MgCd<sub>2</sub>Zn<sub>3</sub>S<sub>6</sub> (P3m1, No. 156)
functional: PET-MAD-S 1.6 (machine-learned potential)
lowest optical-branch frequency at the BZ center (negative for an imaginary mode): 29.79 cm^-1
average lattice thermal conductivity at 300 K: 7.559 W/m-K
κ<sub>ph</sub>(300 K) perpendicular to the c axis: 8.418 W/m-K
lattice thermal conductivity parallel to c (300 K): 5.839 W/m-K
direction-averaged lattice contribution to the thermal conductivity at 300 K with every element isotopically pure: 7.879 W/m-K

FeCo<sub>2</sub>Ga (Fm-3m, No. 225), +1.5% strain applied along the [111] axis
functional: CHGNet 0.3.0 (machine-learned potential)
lowest optical-branch frequency at the BZ center (negative for an imaginary mode): 131.6 cm^-1

FePdRhGe (F-43m, No. 216)
functional: DFT (r2SCAN)
lowest optical-branch frequency at the BZ center (negative for an imaginary mode): 73.66 cm^-1

ZnAl<sub>4</sub>Sb<sub>4</sub>S (R3m, No. 160), [0001], [1-100] shear strain component = +1.12%
functional: PET-OMat-S (machine-learned potential)
lowest optical-branch frequency at the BZ center (negative for an imaginary mode): 36.01 cm^-1

SnSeS4 (P2/m), at 8 GPa
functional: optB88-vdW
lowest optical-branch frequency at the BZ center (negative for an imaginary mode): 85.59 cm^-1

MgY<sub>2</sub>F<sub>8</sub> (C2/m, No. 12)
functional: DFT-PBEsol
lowest optical-branch frequency at the BZ center (negative for an imaginary mode): 107.8 cm^-1

Fr<sub>2</sub>MoOBr<sub>5</sub> (I4mm, No. 107)
functional: hybrid DFT (HSE06)
lowest optical-branch frequency at the BZ center (negative for an imaginary mode): 13.80 cm^-1

KRhSe<sub>2</sub> (R3m, No. 160), biaxial ε<sub>∥</sub> = +1.5%, (0001) plane
functional: hybrid DFT (HSE06)
lowest optical-branch frequency at the BZ center (negative for an imaginary mode): 96.20 cm^-1

BaSrMgTeO6 (Cm)
functional: DFT-PBEsol
lowest optical-branch frequency at the BZ center (negative for an imaginary mode): 13.85 cm^-1
mean clamped-ion dielectric constant: 3.959
directionally averaged long-wavelength refractive index: 1.990

YSbOS<sub>2</sub> (P4/nmm, No. 129)
functional: r2SCAN+D3(BJ)
lowest optical-branch frequency at the BZ center (negative for an imaginary mode): -160.6 cm^-1

CuGa<sub>7</sub> (Fm-3m, No. 225)
functional: HSE12
lowest optical-branch frequency at the BZ center (negative for an imaginary mode): 11.98 cm^-1

SnZrPb<sub>2</sub>O<sub>7</sub> (C2, No. 5)
functional: hybrid DFT (HSE06)
lowest optical-branch frequency at the BZ center (negative for an imaginary mode): -57.95 cm^-1

YNbN<sub>2</sub> (P6<sub>3</sub>/mmc, No. 194), biaxial ε<sub>∥</sub> = +3%, (0001) plane
functional: DFT-PBEsol
lowest optical-branch frequency at the BZ center (negative for an imaginary mode): 111.8 cm^-1

CaMgK<sub>2</sub>I<sub>6</sub> (Pm, No. 6), in the CaMgTl<sub>2</sub>I<sub>6</sub> lattice
functional: r2SCAN+rVV10
lowest optical-branch frequency at the BZ center (negative for an imaginary mode): 13.85 cm^-1

ordered Rb<sub>0.5</sub>Na<sub>0.5</sub>HCl<sub>2</sub> (I422, No. 97)
functional: DFT (r2SCAN)
lowest optical-branch frequency at the BZ center (negative for an imaginary mode): -65.88 cm^-1
mean clamped-ion dielectric constant: 2.485
directionally averaged long-wavelength refractive index: 1.576
n<sub>e</sub> − n<sub>o</sub>: -0.130

MoSi2-type Au<sub>2</sub>Al, (110) biaxial strain, ε<sub>∥</sub> = +3%, ε<sub>⊥</sub> = 0
functional: DFT-PBEsol
lowest optical-branch frequency at the BZ center (negative for an imaginary mode): 61.58 cm^-1

InGaZnO4 (R3m), +0.75% uniaxial strain along [1-100]
functional: DFT-PBEsol
lowest optical-branch frequency at the BZ center (negative for an imaginary mode): 86.56 cm^-1

VGe (P213)
functional: DFT-PBEsol
lowest optical-branch frequency at the BZ center (negative for an imaginary mode): 123.0 cm^-1

TeICl (P1, No. 1)
functional: DFT (LDA)
lowest optical-branch frequency at the BZ center (negative for an imaginary mode): 23.67 cm^-1

thortveitite-type In2Ge2O7 (C2/m), +2.4% shear strain between [100] and [010]
functional: DFT-PBEsol
lowest optical-branch frequency at the BZ center (negative for an imaginary mode): -66.64 cm^-1

HfSnS<sub>4</sub> (P3m1, No. 156), +1.5% strain applied along the [1-100] axis
functional: HSE06+D3
lowest optical-branch frequency at the BZ center (negative for an imaginary mode): 16.48 cm^-1

AgCu<sub>4</sub>Al<sub>3</sub> (P3m1, No. 156)
functional: DFT-PBEsol
lowest optical-branch frequency at the BZ center (negative for an imaginary mode): 38.55 cm^-1
ρ<sub>ph</sub>(300 K) in the ab plane: 13.28 micro-ohm cm
c-axis electron-phonon resistivity at 300 K: 7.794 micro-ohm cm
electron-phonon mass enhancement parameter λ: 0.318
conduction-electron mean free path at 300 K: 14.03 nm

ZnO (P3m1), -1.2% biaxial strain in the (0001) plane
functional: Tersoff (force field)
lowest optical-branch frequency at the BZ center (negative for an imaginary mode): 23.43 cm^-1

Zn<sub>3</sub>Al (C2/m, No. 12), biaxial ε<sub>∥</sub> = -2%, (010) plane
functional: SevenNet-0 (machine-learned potential)
lowest optical-branch frequency at the BZ center (negative for an imaginary mode): 66.23 cm^-1